DFT results

Within DFT (PBE), orthorhombic PbAs$_2$S$_4$ [Pnma, no. 62] is found to have a formation energy per atom of -0.24 eV/atom.

Within PET-OMat-S (machine-learned potential), orthorhombic MoCr$_2$Sn$_6$ [C222, no. 21] (remark: not the ground state) is found to have a formation energy per atom of 0.32 eV/atom.

rhombohedral PbHgTe$_2$ [R-3m, no. 166] was studied in PET-OMat-S (machine-learned potential), where its formation energy per atom equals -0.18 eV/atom.

Within DFT (PBE), rhombohedral IrCo$_3$GeSi$_3$ [R3, no. 146] is found to have a formation energy per atom of -0.46 eV/atom.